A loss peak (mostly the bend of OH bonded to Hf and Si) in the infrared difference spectrum (after less before, reacting groups only, field normal to the surface, 20 cm-1 line width) of the step O-HfI3* + H2O → O-HfI2(OH)* + HI (earlier: HfI4 binds at O-H and loses I as HI) on α-cristobalite SiO2(101) with 4.9 single silanols per nm² (1.6 nm² cell) was studied in r2SCAN+rVV10 (remark: not checked against measurements; the product may have lower forms), where its infrared intensity lost (per cell, as that of one line of the same height) equals 110 km/mol.
the reaction Mo(N(CH3)2)4* → Mo(N(CH3)2)3* + N(CH3)2* on Si-terminated tetragonal MoSi2(112) was studied in rev-vdW-DF2 (remark: this method puts whole depositions too far uphill), where its reaction energy (each species adsorbed separately) equals -2.41 eV.
The band of the symmetric C-H stretch of CH3 bonded to N (5 modes per cell) at the reacting site after the step O-H* + Hf(NMe2)4 → O-Hf(NMe2)3* + HNMe2 on AlN(10-10), with one OH on each top Al and one H on each top N (0.9 nm² cell) was studied in DFT-PBEsol (remark: the product may have lower forms), where its harmonic wavenumber (intensity-weighted mean) equals 2829 cm-1.
Within PBEsol ΔSCF on HSE06 geometries, a C atom (bonded to 1 H at 1.08 Å and 3 Si at 1.89 to 2.13 Å; 3.1 Å from the defect's centre; 0.5 Å into the amorphous SiO2 from the interface at the Si face (0001) of 4H-SiC) at interstitial H (charge -1; 0.6 Å into the amorphous SiO2 from the interface at the Si face (0001) of 4H-SiC) in a stack of SiO₂ on 4H-SiC(0001) and (000-1) (remark: atoms' shifts narrowly missed their lab check; one small model of the interface; atoms move off their sites) is found to have a core-level C 1s binding-energy shift (relative to the same atom without the defect) of -1.66 eV, an initial-state part of the C 1s shift (relative to the same atom without the defect) of -1.76 eV and a final-state (screening) part of the C 1s shift (relative to the same atom without the defect) of 0.10 eV.
Within DFT-r2SCAN, an unsupported (101̄1) film with a thickness of 0.78 nm, made of hexagonal NbSi₂ in P6₂22 (20 atomic layers, symmetric Si termination, as-cut d_12 = 0.67 Å to the subsurface Si layer, T = 300 K, I ∥ [12̄10]) (remark: not checked against measurements; partly reconstructed from the ideal cut) is found to have a ballistic conductance per width of 1.66 G₀/nm, a ballistic conductance per cross-sectional area of 0.164 ×10¹⁵ S/m², a ratio to the bulk's ballistic conductance per area of 0.459 and a ratio to the bulk's conductivity (at the same constant relaxation time) of 0.299.
Within r2SCAN-D4/SMD//B3LYP-D4, Si–Si bond cleavage in the silicon cluster model SiH₃-SiH₃ by HF₂⁻ in aqueous solution (no additional explicit H2O molecules, 1 mol/L etchant, associative route) (remark: this method missed its lab check; the change with temperature is unreliable; B3LYP-D4 and ωB97M-V disagree, so the saddle may be misplaced; with so few waters the barrier may be far off) is found to have a log10 of the Eyring rate per bond in s⁻¹ (80 °C, 1 mol/L of etchant) of 1.4.
Within optB88-vdW//rev-vdW-DF2, the surface reaction CH₃OH_ads → CH₃O_ads + H_ads on Ir(211) with 12.8 × 10¹⁴ cm⁻² of preadsorbed F (1.09 nm² of surface per periodic cell) (remark: the same calculation in rev-vdW-DF2 missed its lab check on clean surfaces' barriers; the barrier may be far too high, as the path may not begin at the reactant's lowest pose; any barrier to entering the layer is left out) is found to have an energy of the transition state relative to the gas-phase reactant of 0.20 eV.
Within r2SCAN on r2SCAN+rVV10 geometries, a surface Hf atom (bonded to 6 O, and to F of the adsorbate; 1.5 Å below the adsorbate-free surface's top heavy atom) beside reacted MoF6 (split into F5MoO (with O from the slab, on Hf) and F (on Hf)) on hydroxylated monoclinic HfO₂(001) surface (7.6 bridging OH/nm²) (adsorbate coverage of 0.95 per nm²) (remark: other products may be lower) is found to have a Bader charge of Hf (ground state) of 2.68 e and a Bader charge of Hf (with the core hole, counting its charge) of 2.84 e.
An O atom (neighbours In at 2.08 Å (which has 5 O), In at 2.16 Å (6 O), In at 2.17 Å (5 O)) in amorphous InGaZnO₄ with a low mass density of 4.75 g cm⁻³ (undefected host, quenched structure no. 5, broadening width 1 eV, energies corrected to reproduce the experimental peak in ZnO) was studied in r2SCAN with a full core hole (remark: such values missed their lab check; a learned potential made the glass), where its onset of the O K-edge absorption (where the cross-section reaches 0.25 Mb) equals 530.55 eV, its centroid of the O K-edge absorption (over 528 to 548 eV) equals 538.20 eV, its peak energy of the O K-edge absorption (1st of 3 peaks) equals 532.0 eV, its peak energy of the O K-edge absorption (2nd of 3 peaks) equals 536.4 eV and its peak energy of the O K-edge absorption (3rd of 3 peaks) equals 539.2 eV.
Within harmonic transition-state theory on optB88-vdW//rev-vdW-DF2, the reaction SiH3N(CH3)2* → SiH2N(CH3)2* + H* on Si-terminated IrSi(011) (axes b < a < c) precovered with 5.1 F per nm² (1.57 nm² cell) (remark: the same calculation in rev-vdW-DF2 missed its lab check on clean surfaces' barriers; it may split as it lands; only an estimate, as no saddle converged; may be too fast, as any rise to the separated fragments isn't counted) is found to have a log10 of the forward rate constant in s⁻¹ (200 °C) of 10.2, a log10 of the forward rate constant in s⁻¹ (300 °C) of 10.6 and a log10 of the forward rate constant in s⁻¹ (400 °C) of 10.9.
CH₃CH₂I(ads) → CH₂CH₂I(ads) + H(ads) on Ru(0001) at a PF₃ precoverage of 2.9 nm⁻² (1.02 nm² of surface per periodic cell) was studied in optB88-vdW//rev-vdW-DF2 (remark: the same calculation in rev-vdW-DF2 missed its lab check on clean surfaces' barriers; an adsorbed state may be short-lived), where its reverse activation barrier from the separately adsorbed products equals 0.95 eV.
Within RPBE//rev-vdW-DF2, H₂O* + F* -> HF* + OH* on Al/Cu-terminated θ CuAl₂ (101) (remark: a lower minimum lies just before the saddle) is found to have an activation barrier from the separately adsorbed reactants of 0.65 eV.
Within HSE06-D3(BJ)//r2SCAN+rVV10, the etch step (*C)3Si• + SF4(g) → (*C)3SiF + SF3(g) (the dangling bond taking F from SF4) on 4H-SiC(0001):H (1 H per top Si) (computational cell spanning 0.98 nm² in the surface plane) (remark: not checked against measurements; a structure isn't fully relaxed; on the hexagonally stacked one of this polytype's two terraces) is found to have a reaction energy (from the separated reactants to the separated products) of -2.52 eV and a desorption energy of the gaseous product of 0.25 eV.
Sc diffusion via vacancies in hexagonal AlTa₂C in P6₃/mmc (initial configuration Sc on Al site plus V(Al), ground-state pair has Sc shifted to the Ta site) was studied in optB86b-vdW on r2SCAN geometries (remark: not checked against measurements; the host rearranges differently round the pair and the lone vacancy), where its solute-vacancy binding energy (positive if they attract) equals 0.06 eV.
Dissolved La in RuTi in Pm-3m (rich limits set by the pure elements or spontaneous vacancies, ignoring other compounds) was studied in RPBE on r2SCAN geometries (remark: the same calculation in r2SCAN missed its lab check; may not be converged with the cell's size; this route is in doubt), where its equilibrium activation energy of diffusion by Ru vacancies, from its most stable site (Ru-rich) equals 8.97 eV and its equilibrium activation energy of diffusion by Ru vacancies, from its most stable site (Ti-rich) equals 4.53 eV.
Within r2SCAN+rVV10, Co on Bi's site in BiSbTe3 in P2/m (an ordered alloy) is found to have a distance from the Co atom to its nearest neighbour, Te (charge -1) of 2.74 Å, a displacement of the Co atom from the lattice site (charge -1) of 0.09 Å, a distance from the Co atom to its nearest neighbour, Te (charge -2) of 2.71 Å and a displacement of the Co atom from the lattice site (charge -2) of 0.06 Å.
the aqueous 1:1 reaction between [Ge(OH)₆]²⁻ and neutral C₇H₆O₃ yielding [Ge(C₇H₄O₃)(OH)₄]²⁻ with loss of 2 H₂O (ligand, in any protonation state: salicylate) was studied in ωB97M-V/SMD//B3LYP-D4 with 12 explicit outer waters (remark: not checked against measurements, and ωB97M-V/SMD's mean absolute error on binding constants is 2.5 log units), where its log10 of the equilibrium constant at 25 °C equals 12.5 and its standard Gibbs energy of reaction at 25 °C equals -71.5 kJ/mol.
The Mg–La complex (Mg_Hf–La_Hf) in ZrHfO₄ in Pc (atomically ordered alloy, global-minimum geometry for each charge state q) was studied in DFT-HSE06 (remark: the pair may not be bound; not checked against measurements), where its relaxation volume (charge -3, Fermi level at the valence band top) equals 16.2 Å³, its relaxation volume (charge -3, Fermi level at the conduction band bottom) equals 11.0 Å³, its slope of the formation energy with tensile biaxial strain in the (001) plane (charge -3, Fermi level at the valence band top) equals -264 meV/% and its slope of the formation energy with tensile strain under uniaxial stress along [100] (charge -3, Fermi level at the valence band top) equals -2 meV/%.
Within DFT-PBEsol, Si diffusing along a symmetric Σ5 (210)[001] tilt boundary in BCC molybdenum (remark: the same calculation in r2SCAN missed its lab check) is found to have an energy of the substitutional Si above the most stable state of Si there of 0.00 eV, an energy of the pair of substitutional Si and a vacancy on Mo sites above the most stable state of Si there of 1.16 eV and an energy of the Si interstitial or interstitialcy above the most stable state of Si there of 1.65 eV.
The band of the Si-H stretch of SiH bonded to three Si (2 modes per cell) beside the reacting site before the step SiH3CH3(g) → SiH3* + CH3* (at two bonded surface atoms (bare Si and bare Si)) on otherwise H-covered Si(110) (1.3 nm² cell) was studied in DFT-PBEsol, where its harmonic wavenumber (intensity-weighted mean) equals 2089 cm-1.
free-standing 1T-PtS₂ monolayer with Os at the Pt site was studied in dielectric-dependent range-separated hybrid r2SCAN (remark: the defect holds the carrier little better than the perfect sheet does; such values missed their lab check), where its transition level above valence band (-1/-2) equals 3.35 eV, its transition level below conduction band (-1/-2) equals -0.19 eV and its transition level relative to the vacuum level (-1/-2) equals -3.91 eV.
The etch step *Zr + *OH + HF(g) + NH3(g) → *Zr-F + H2O(g) + NH3(g) (HF turning OH into H2O, with NH3 as the proton's relay) on hydroxylated monoclinic ZrO2(001), with 7.5 bridging OH per nm² (1.07 nm² cell) was studied in HSE06-D3(BJ)//r2SCAN+rVV10 (remark: not checked against measurements; a higher saddle may lie on the way; a lower path may exist; the saddle covers only a later part of the step), where its activation barrier (from the start of the path) equals 0.41 eV and its transition-state energy (relative to the separated reactants) equals -1.38 eV.
the aqueous oxidation of the Si-H bond of Si(SiH3)2F-H (a cluster model of silicon) by peracetic acid with HF (3 further explicit waters, etchant at 1 mol/L, its parts already together, multistep oxidation) was studied in r2SCAN-D4/SMD//B3LYP-D4 (remark: this method missed its lab check; the change with temperature is unreliable), where its log10 of the Eyring rate per bond in s⁻¹ (80 °C, 1 mol/L of preassociated etchant) equals 4.4.
Within r2SCAN molecular dynamics, the recoil ejection of Cu from the surface of surface obtained by adding 6.1 O atoms per nm² to bare Cu(111) (kick along the outward normal to Cu, 9 Cu-Cu and 1 Cu-O bonds to the surface, 1.13 Å below the highest atom, 0.66 nm² cell at 0 K, one trajectory at 7.139 eV recoil) is found to have a rise of the Cu (at 12.89 fs) of 0.59 Å, a rise of the Cu (at 23.27 fs) of 1.03 Å, a rise of the Cu (at 36.31 fs) of 1.56 Å, a rise of the Cu (at 47.91 fs) of 2.01 Å, a rise of the Cu (at 63.17 fs) of 2.54 Å and a rise of the Cu (at 80.34 fs) of 3.07 Å.